First-principles data

When BeZn3Se4 (No. 215) is calculated with HSE06 hybrid DFT (remark: doubtful: it includes the strain energy of another functional's geometry), the excess enthalpy over a mechanical mixture of F-43m ZnSe and F-43m BeSe is 19.05 meV atom⁻¹.